Computed values

r²SCAN gives the N-Li pair (N_O–Li_i) in zincite (ZnO) (charge 0, atom: Zn with 3 O at 1.94 to 2.04 Å, 1 N at 1.96 Å and 1 Li at 2.40 Å, 2.0 Å from the defect) a Zn Bader charge q (ground state) of 1.18 e and a Zn Bader charge variation ΔQ with respect to the perfect lattice of -0.09 e.
r2SCAN on r2SCAN+rVV10 geometries gives a Zn atom (in C2H5Zn; bonded to C, and to 2 O of the surface) of reacted ZnEt2 (split into C2H5Zn (on O) and C2H5 (on In)) on bare a-InGaZnO4 surface (coverage 0.86 per nm²) (remark: one small patch, and a learned potential made the glass; other products may be lower) a ground-state q_Bader(Zn) of 0.99 e, a final-state Bader charge of Zn, including the core-hole charge of 1.55 e and a core-hole-induced increase in the adsorbate's Bader electron count (overestimates CT) of 0.20.